Calculated properties

Q: What does r2SCAN+rVV10 give for the reaction [C2H5S]* + Hf(NMe2)4 → NMe2* + [C2H5S]Hf(NMe2)3 (Hf(NMe2)4 = tetrakis(dimethylamido)hafnium) at a full inhibitor layer of ethanethiol (bound by EtSH + OH* → C2H5S* + H2O; 3.3 per nm²), less one molecule per cell, on amorphous HfO2 with 6.7 OH per nm² (1.19 nm² cell) (remark: an unconfirmed saddle; one patch of a glass that a learned potential made)?
A: The TS Hf···S distance, shorter reacting contact is 2.50 Å, the larger reactive Hf-S separation at the transition state is 3.16 Å, the TS N···Hf distance, shorter reacting contact is 2.16 Å and the larger reactive N-Hf separation at the transition state is 3.35 Å.

Task: estimate the r2SCAN+rVV10 result for the reaction [C2H5S]* + HfCp(NMe2)3 → NMe2* + [C2H5S]Hf(C5H5)(NMe2)2 (HfCp(NMe2)3 = (cyclopentadienyl)tris(dimethylamido)hafnium) at a full inhibitor layer of ethanethiol (bound by EtSH → C2H5S* + ½ H2; 6.1 per nm²) on Cu(111) (clean surface) (1.48 nm² cell) (remark: a surface atom is drawn up, over an unknown barrier; an inhibitor lifts off the surface, over an unknown barrier; an unconfirmed saddle).
Answer: Hf–S distance of the forming or breaking bond in the activated complex 2.53 Å, Hf–N distance of the forming or breaking bond in the activated complex 3.25 Å, N–Cu distance of the forming or breaking bond in the activated complex 1.94 Å and S–Cu distance of the forming or breaking bond in the activated complex 2.33 Å